Zn at the Σ11 (332)[1-10] symmetric tilt grain boundary in bcc Mo, 1 solute atom per 0.93 nm² | RPBE (remark: only its sign in r2SCAN was checked against measurements) | ΔW$_{sep}$ per solute atom (Rice-Wang), solute at the most stable site of either fracture surface, negative for embrittlement -0.93 eV